Formula  Symmetry  Functional  Result
Ba2In4GaAl3  P-4m2  r2SCAN  CIE L* 82; CIE 1976 a* coordinate 0.00; b* coordinate in CIELAB colour space -4; C* (CIELAB color) 4
rubidium iron chloride Rb$_2$FeCl$_4$  I4/mmm, no. 139  r2SCAN+U+rVV10  average spin moment m$_s$ per Fe site including the moments it induces 4 Bohr magnetons